First-principles data

ZrScP (P-3m1) was studied in r2SCAN meta-GGA, where its B0 equals 82 GPa.

Within r2SCAN meta-GGA, ScCuAl2 (Cmcm) is found to have a B0 of 105 GPa.

Within r2SCAN meta-GGA, NaHTe (P2_1/m) is found to have a B0 of 16 GPa.

NiZrTbSb2 (P-6m2) was studied in the learned potential PET-OMat, at its own relaxed structure and not DFT's, where its volume V after geometry optimisation with a machine-learned force field equals 22.71 A^3/atom, its MLFF-predicted E_form after MLFF relaxation equals -0.771 eV atom⁻¹ and its ML-potential decomposition energy (negative if stable, all structures relaxed with the same potential) equals 69 meV atom⁻¹.

ZnAuCa2Ge2 (Pmc2_1) was studied in r2SCAN meta-GGA, where its shear elastic modulus equals 41 GPa and its E equals 102 GPa.

Within r2SCAN meta-GGA, OsRb2O4 (P6_3/mcm) is found to have a formation energy from the elements of -1.51 eV atom⁻¹.

Within DFT-LDA, IrNiW (P2_1/m) (compare: mixture) is found to have a volume V calculated within the local density approximation (LDA) of 13.09 A^3/atom and an energy of formation ΔEf (DFT-LDA) of -0.245 eV atom⁻¹.

Within r2SCAN+rVV10, BiBaCs (P6_3/mmc) is found to have a shear elastic modulus of 15.5 GPa and an E of 37.7 GPa.

Within r2SCAN meta-GGA, GdBaRbH6 (P-3) (remark: the magnetic order is undecided) is found to have a largest local moment of 6.83 μB, a magnetization of 0.51 T and an energy by which FM order is favored over the best competing order of 0.0 meV per magnetic atom.

Within r2SCAN fit to orders, Fe4Cs4O7F2 (P321) (transition: Néel) is found to have a Weiss constant from a fit to ordered spin states of -2025 K, a magnon bandwidth from energy mapping of 209 meV and a magnon velocity vm by energy-mapping analysis of 57.2 km s⁻¹.

Within r2SCAN+U, Cs5Co2O6(O2) (C2/m) (remark: the magnetic order is undecided) is found to have a largest local moment of 2.86 μB, a magnetization of 0.00 T and an energy by which FM order is favored over the best competing order of -77 meV per magnetic atom.

Within DFT (PBE), boron nitride (F-43m) is found to have a shear elastic modulus of 381 GPa and an E of 852 GPa. As measured, it has a shear modulus of 409 GPa (cubic, isotropic average) and a Young's modulus of 850 GPa (cubic, ceramic, 298 K).

γ-triphosphorus pentanitride was studied in AFQMC on cohesion (with the RPA's size correction), where its cohesive energy from auxiliary-field quantum Monte Carlo equals 4.65 eV atom⁻¹ and its fraction of the cohesive energy due to electron correlation equals 56 %.

H2SBr2 (Imm2) was studied in HSE06 hybrid DFT, where its calculated lowest direct bandgap equals 1.98 eV.

LaAsSe (P21/m) was studied in r2SCAN+rVV10, where its formation energy from the elements equals -1.81 eV atom⁻¹.

RhRb2H5 (Cmcm) was studied in r2SCAN meta-GGA, where its formation energy from the elements equals -0.24 eV atom⁻¹.